DFT results

Compound, Symmetry, System, Theory, Remark, Result
Cu2AsO4, #2, temperature: 300, r2SCAN+U, without scattering by spins, "r2SCAN+U Boltzmann-transport lattice thermal conductivity κ_l along the highest-κ direction at 300 K 1.44 W m-1 K-1; average lattice thermal conductivity of the isotopically pure crystal at 300 K (BTE, r2SCAN+U) 1.07 W m-1 K-1; lattice thermal conductivity along the a axis at 300 K from the Boltzmann transport equation with r2SCAN+U 1.19 W m-1 K-1; κ_lat,b (300 K, BTE, r²SCAN+U) 0.99 W m-1 K-1; κ_ph ∥ c (300 K, BTE, r2SCAN with Hubbard U) 0.95 W m-1 K-1"
CrGeRuO6, #102, temperature: 300, r2SCAN+U, without scattering by spins, "r2SCAN+U Boltzmann-transport lattice thermal conductivity κ_l along the highest-κ direction at 300 K 28.18 W m-1 K-1; average lattice thermal conductivity of the isotopically pure crystal at 300 K (BTE, r2SCAN+U) 27.45 W m-1 K-1; lattice thermal conductivity along the a axis at 300 K from the Boltzmann transport equation with r2SCAN+U 25.78 W m-1 K-1; κ_lat,b (300 K, BTE, r²SCAN+U) 25.78 W m-1 K-1; κ_ph ∥ c (300 K, BTE, r2SCAN with Hubbard U) 28.18 W m-1 K-1"
BaCu3O4 (barium copper oxide), #65, temperature: 300, r2SCAN+U, without scattering by spins, "r2SCAN+U Boltzmann-transport lattice thermal conductivity κ_l along the highest-κ direction at 300 K 7.12 W m-1 K-1; average lattice thermal conductivity of the isotopically pure crystal at 300 K (BTE, r2SCAN+U) 5.68 W m-1 K-1; lattice thermal conductivity along the a axis at 300 K from the Boltzmann transport equation with r2SCAN+U 6.82 W m-1 K-1; κ_lat,b (300 K, BTE, r²SCAN+U) 7.12 W m-1 K-1; κ_ph ∥ c (300 K, BTE, r2SCAN with Hubbard U) 2.98 W m-1 K-1"
Mg4NiO5 (magnesium nickel oxide), #12, temperature: 300, r2SCAN+U, without scattering by spins, "r2SCAN+U Boltzmann-transport lattice thermal conductivity κ_l along the highest-κ direction at 300 K 31.61 W m-1 K-1; average lattice thermal conductivity of the isotopically pure crystal at 300 K (BTE, r2SCAN+U) 26.63 W m-1 K-1; lattice thermal conductivity along the a axis at 300 K from the Boltzmann transport equation with r2SCAN+U 24.36 W m-1 K-1; κ_lat,b (300 K, BTE, r²SCAN+U) 31.61 W m-1 K-1; κ_ph ∥ c (300 K, BTE, r2SCAN with Hubbard U) 22.15 W m-1 K-1"
Rb4Cu2HgO4 (rubidium copper mercury oxide), #12, temperature: 300, r2SCAN+U, -, "r2SCAN+U Boltzmann-transport lattice thermal conductivity κ_l along the highest-κ direction at 300 K 0.81 W m-1 K-1; average lattice thermal conductivity of the isotopically pure crystal at 300 K (BTE, r2SCAN+U) 0.70 W m-1 K-1; four-phonon contribution to the total scattering rate of heat-carrying phonons at 300 K (BTE, r2SCAN+U) 13.0 %; mean free path at which the normalized cumulative κ_ph reaches 0.5 at 300 K in r²SCAN+U BTE calculations 8.2 nm; lattice thermal conductivity along the a axis at 300 K from the Boltzmann transport equation with r2SCAN+U 0.61 W m-1 K-1; κ_lat,b (300 K, BTE, r²SCAN+U) 0.81 W m-1 K-1"
CaCo2O4, Pmmn, temperature: 300, r2SCAN+U, -, "r2SCAN+U Boltzmann-transport lattice thermal conductivity κ_l along the highest-κ direction at 300 K 39.47 W m-1 K-1; average lattice thermal conductivity of the isotopically pure crystal at 300 K (BTE, r2SCAN+U) 30.52 W m-1 K-1; four-phonon contribution to the total scattering rate of heat-carrying phonons at 300 K (BTE, r2SCAN+U) 3.4 %; mean free path at which the normalized cumulative κ_ph reaches 0.5 at 300 K in r²SCAN+U BTE calculations 64.7 nm; lattice thermal conductivity along the a axis at 300 K from the Boltzmann transport equation with r2SCAN+U 36.76 W m-1 K-1; κ_lat,b (300 K, BTE, r²SCAN+U) 13.47 W m-1 K-1"
FeGeO3F, #38, "temperature: 300, grain: 20", r2SCAN+U, without scattering by spins, "r2SCAN+U Boltzmann-transport lattice thermal conductivity κ_l along the highest-κ direction at 300 K 17.53 W m-1 K-1; average lattice thermal conductivity of the isotopically pure crystal at 300 K (BTE, r2SCAN+U) 11.81 W m-1 K-1; lattice thermal conductivity along the a axis at 300 K from the Boltzmann transport equation with r2SCAN+U 17.53 W m-1 K-1; κ_lat,b (300 K, BTE, r²SCAN+U) 12.11 W m-1 K-1; κ_ph ∥ c (300 K, BTE, r2SCAN with Hubbard U) 5.35 W m-1 K-1"
MgNiO2 (magnesium nickel oxide), #166, temperature: 300, r2SCAN+U, without scattering by spins, "r2SCAN+U Boltzmann-transport lattice thermal conductivity κ_l along the highest-κ direction at 300 K 27.40 W m-1 K-1; average lattice thermal conductivity of the isotopically pure crystal at 300 K (BTE, r2SCAN+U) 27.42 W m-1 K-1; lattice thermal conductivity along the a axis at 300 K from the Boltzmann transport equation with r2SCAN+U 27.40 W m-1 K-1; κ_lat,b (300 K, BTE, r²SCAN+U) 27.40 W m-1 K-1; κ_ph ∥ c (300 K, BTE, r2SCAN with Hubbard U) 22.72 W m-1 K-1"
MnTiO4 (manganese titanium oxide), #65, temperature: 300, r2SCAN+U, without scattering by spins, "r2SCAN+U Boltzmann-transport lattice thermal conductivity κ_l along the highest-κ direction at 300 K 31.18 W m-1 K-1; average lattice thermal conductivity of the isotopically pure crystal at 300 K (BTE, r2SCAN+U) 22.72 W m-1 K-1; lattice thermal conductivity along the a axis at 300 K from the Boltzmann transport equation with r2SCAN+U 19.18 W m-1 K-1; κ_lat,b (300 K, BTE, r²SCAN+U) 17.41 W m-1 K-1; κ_ph ∥ c (300 K, BTE, r2SCAN with Hubbard U) 31.18 W m-1 K-1"
PbCoGeO4, #173, temperature: 300, r2SCAN+U, without scattering by spins, "r2SCAN+U Boltzmann-transport lattice thermal conductivity κ_l along the highest-κ direction at 300 K 0.95 W m-1 K-1; average lattice thermal conductivity of the isotopically pure crystal at 300 K (BTE, r2SCAN+U) 0.91 W m-1 K-1; lattice thermal conductivity along the a axis at 300 K from the Boltzmann transport equation with r2SCAN+U 0.95 W m-1 K-1; κ_lat,b (300 K, BTE, r²SCAN+U) 0.95 W m-1 K-1; κ_ph ∥ c (300 K, BTE, r2SCAN with Hubbard U) 0.83 W m-1 K-1"
BaNiO3, P63cm, temperature: 300, r2SCAN+U, -, "r2SCAN+U Boltzmann-transport lattice thermal conductivity κ_l along the highest-κ direction at 300 K 39.52 W m-1 K-1; average lattice thermal conductivity of the isotopically pure crystal at 300 K (BTE, r2SCAN+U) 16.08 W m-1 K-1; four-phonon contribution to the total scattering rate of heat-carrying phonons at 300 K (BTE, r2SCAN+U) 11.7 %; mean free path at which the normalized cumulative κ_ph reaches 0.5 at 300 K in r²SCAN+U BTE calculations 21.5 nm; lattice thermal conductivity along the a axis at 300 K from the Boltzmann transport equation with r2SCAN+U 2.66 W m-1 K-1; κ_lat,b (300 K, BTE, r²SCAN+U) 2.66 W m-1 K-1"
CuZnVO4 (copper zinc vanadium oxide), #146, temperature: 300, r2SCAN+U, -, "r2SCAN+U Boltzmann-transport lattice thermal conductivity κ_l along the highest-κ direction at 300 K 1.26 W m-1 K-1; average lattice thermal conductivity of the isotopically pure crystal at 300 K (BTE, r2SCAN+U) 1.02 W m-1 K-1; four-phonon contribution to the total scattering rate of heat-carrying phonons at 300 K (BTE, r2SCAN+U) 21.2 %; mean free path at which the normalized cumulative κ_ph reaches 0.5 at 300 K in r²SCAN+U BTE calculations 14.0 nm; lattice thermal conductivity along the a axis at 300 K from the Boltzmann transport equation with r2SCAN+U 0.90 W m-1 K-1; κ_lat,b (300 K, BTE, r²SCAN+U) 0.90 W m-1 K-1"
Cu2Zn3(AsO4)3, #15, temperature: 300, r2SCAN+U, without scattering by spins, "r2SCAN+U Boltzmann-transport lattice thermal conductivity κ_l along the highest-κ direction at 300 K 2.93 W m-1 K-1; average lattice thermal conductivity of the isotopically pure crystal at 300 K (BTE, r2SCAN+U) 2.23 W m-1 K-1; lattice thermal conductivity along the a axis at 300 K from the Boltzmann transport equation with r2SCAN+U 2.83 W m-1 K-1; κ_lat,b (300 K, BTE, r²SCAN+U) 1.72 W m-1 K-1; κ_ph ∥ c (300 K, BTE, r2SCAN with Hubbard U) 2.01 W m-1 K-1"
CsNiO2, P-1, temperature: 300, r2SCAN+U, without scattering by spins, "r2SCAN+U Boltzmann-transport lattice thermal conductivity κ_l along the highest-κ direction at 300 K 10.15 W m-1 K-1; average lattice thermal conductivity of the isotopically pure crystal at 300 K (BTE, r2SCAN+U) 4.27 W m-1 K-1; lattice thermal conductivity along the a axis at 300 K from the Boltzmann transport equation with r2SCAN+U 0.87 W m-1 K-1; κ_lat,b (300 K, BTE, r²SCAN+U) 1.30 W m-1 K-1; κ_ph ∥ c (300 K, BTE, r2SCAN with Hubbard U) 10.15 W m-1 K-1"
CaMo2O4 (calcium molybdenum oxide), #62, temperature: 300, r2SCAN+U, without scattering by spins, "r2SCAN+U Boltzmann-transport lattice thermal conductivity κ_l along the highest-κ direction at 300 K 15.04 W m-1 K-1; average lattice thermal conductivity of the isotopically pure crystal at 300 K (BTE, r2SCAN+U) 10.06 W m-1 K-1; lattice thermal conductivity along the a axis at 300 K from the Boltzmann transport equation with r2SCAN+U 5.65 W m-1 K-1; κ_lat,b (300 K, BTE, r²SCAN+U) 15.04 W m-1 K-1; κ_ph ∥ c (300 K, BTE, r2SCAN with Hubbard U) 8.54 W m-1 K-1"
Cu3TiTa3O11 (copper titanium tantalum oxide), #9, temperature: 300, r2SCAN+U, -, "r2SCAN+U Boltzmann-transport lattice thermal conductivity κ_l along the highest-κ direction at 300 K 1.83 W m-1 K-1; average lattice thermal conductivity of the isotopically pure crystal at 300 K (BTE, r2SCAN+U) 1.51 W m-1 K-1; four-phonon contribution to the total scattering rate of heat-carrying phonons at 300 K (BTE, r2SCAN+U) 19.3 %; mean free path at which the normalized cumulative κ_ph reaches 0.5 at 300 K in r²SCAN+U BTE calculations 2.4 nm; lattice thermal conductivity along the a axis at 300 K from the Boltzmann transport equation with r2SCAN+U 1.24 W m-1 K-1; κ_lat,b (300 K, BTE, r²SCAN+U) 1.46 W m-1 K-1"
CuCoO2 delafossite, -, temperature: 300, r2SCAN+U, -, "r2SCAN+U Boltzmann-transport lattice thermal conductivity κ_l along the highest-κ direction at 300 K 119.92 W m-1 K-1; average lattice thermal conductivity of the isotopically pure crystal at 300 K (BTE, r2SCAN+U) 120.44 W m-1 K-1; four-phonon contribution to the total scattering rate of heat-carrying phonons at 300 K (BTE, r2SCAN+U) 12.2 %; mean free path at which the normalized cumulative κ_ph reaches 0.5 at 300 K in r²SCAN+U BTE calculations 139.6 nm; lattice thermal conductivity along the a axis at 300 K from the Boltzmann transport equation with r2SCAN+U 119.92 W m-1 K-1; κ_lat,b (300 K, BTE, r²SCAN+U) 119.92 W m-1 K-1"
BaCu2O4 (barium copper oxide), #12, temperature: 300, r2SCAN+U, -, "r2SCAN+U Boltzmann-transport lattice thermal conductivity κ_l along the highest-κ direction at 300 K 24.71 W m-1 K-1; average lattice thermal conductivity of the isotopically pure crystal at 300 K (BTE, r2SCAN+U) 10.26 W m-1 K-1; four-phonon contribution to the total scattering rate of heat-carrying phonons at 300 K (BTE, r2SCAN+U) 10.7 %; mean free path at which the normalized cumulative κ_ph reaches 0.5 at 300 K in r²SCAN+U BTE calculations 19.2 nm; lattice thermal conductivity along the a axis at 300 K from the Boltzmann transport equation with r2SCAN+U 2.08 W m-1 K-1; κ_lat,b (300 K, BTE, r²SCAN+U) 24.71 W m-1 K-1"
LaTiAsO6, #182, temperature: 300, r2SCAN+U, -, "r2SCAN+U Boltzmann-transport lattice thermal conductivity κ_l along the highest-κ direction at 300 K 8.00 W m-1 K-1; average lattice thermal conductivity of the isotopically pure crystal at 300 K (BTE, r2SCAN+U) 7.83 W m-1 K-1; four-phonon contribution to the total scattering rate of heat-carrying phonons at 300 K (BTE, r2SCAN+U) 3.4 %; mean free path at which the normalized cumulative κ_ph reaches 0.5 at 300 K in r²SCAN+U BTE calculations 29.0 nm; lattice thermal conductivity along the a axis at 300 K from the Boltzmann transport equation with r2SCAN+U 8.00 W m-1 K-1; κ_lat,b (300 K, BTE, r²SCAN+U) 8.00 W m-1 K-1"
TiV2O7, P-1, temperature: 300, r2SCAN+U, -, "r2SCAN+U Boltzmann-transport lattice thermal conductivity κ_l along the highest-κ direction at 300 K 2.13 W m-1 K-1; average lattice thermal conductivity of the isotopically pure crystal at 300 K (BTE, r2SCAN+U) 1.71 W m-1 K-1; four-phonon contribution to the total scattering rate of heat-carrying phonons at 300 K (BTE, r2SCAN+U) 36.9 %; mean free path at which the normalized cumulative κ_ph reaches 0.5 at 300 K in r²SCAN+U BTE calculations 2.9 nm; lattice thermal conductivity along the a axis at 300 K from the Boltzmann transport equation with r2SCAN+U 1.50 W m-1 K-1; κ_lat,b (300 K, BTE, r²SCAN+U) 1.46 W m-1 K-1"
Mg3NiO4 (magnesium nickel oxide), #221, "temperature: 300, grain: 20", r2SCAN+U, without scattering by spins, "r2SCAN+U Boltzmann-transport lattice thermal conductivity κ_l along the highest-κ direction at 300 K 39.01 W m-1 K-1; average lattice thermal conductivity of the isotopically pure crystal at 300 K (BTE, r2SCAN+U) 41.12 W m-1 K-1; lattice thermal conductivity along the a axis at 300 K from the Boltzmann transport equation with r2SCAN+U 39.01 W m-1 K-1; κ_lat,b (300 K, BTE, r²SCAN+U) 39.01 W m-1 K-1; κ_ph ∥ c (300 K, BTE, r2SCAN with Hubbard U) 39.01 W m-1 K-1"
La2NiHfO6 (lanthanum nickel hafnium oxide), #14, temperature: 300, r2SCAN+U, without scattering by spins, "r2SCAN+U Boltzmann-transport lattice thermal conductivity κ_l along the highest-κ direction at 300 K 4.23 W m-1 K-1; average lattice thermal conductivity of the isotopically pure crystal at 300 K (BTE, r2SCAN+U) 3.81 W m-1 K-1; lattice thermal conductivity along the a axis at 300 K from the Boltzmann transport equation with r2SCAN+U 4.18 W m-1 K-1; κ_lat,b (300 K, BTE, r²SCAN+U) 3.24 W m-1 K-1; κ_ph ∥ c (300 K, BTE, r2SCAN with Hubbard U) 3.99 W m-1 K-1"
Ca2Co11O22 (calcium cobalt oxide), #2, temperature: 300, r2SCAN+U, without scattering by spins, "r2SCAN+U Boltzmann-transport lattice thermal conductivity κ_l along the highest-κ direction at 300 K 37.23 W m-1 K-1; average lattice thermal conductivity of the isotopically pure crystal at 300 K (BTE, r2SCAN+U) 23.96 W m-1 K-1; lattice thermal conductivity along the a axis at 300 K from the Boltzmann transport equation with r2SCAN+U 37.23 W m-1 K-1; κ_lat,b (300 K, BTE, r²SCAN+U) 23.57 W m-1 K-1; κ_ph ∥ c (300 K, BTE, r2SCAN with Hubbard U) 21.12 W m-1 K-1"
SrHfV2O8 (strontium hafnium vanadium oxide), #2, temperature: 300, r2SCAN+U, -, "r2SCAN+U Boltzmann-transport lattice thermal conductivity κ_l along the highest-κ direction at 300 K 3.12 W m-1 K-1; average lattice thermal conductivity of the isotopically pure crystal at 300 K (BTE, r2SCAN+U) 2.57 W m-1 K-1; four-phonon contribution to the total scattering rate of heat-carrying phonons at 300 K (BTE, r2SCAN+U) 4.1 %; mean free path at which the normalized cumulative κ_ph reaches 0.5 at 300 K in r²SCAN+U BTE calculations 27.6 nm; lattice thermal conductivity along the a axis at 300 K from the Boltzmann transport equation with r2SCAN+U 3.11 W m-1 K-1; κ_lat,b (300 K, BTE, r²SCAN+U) 2.59 W m-1 K-1"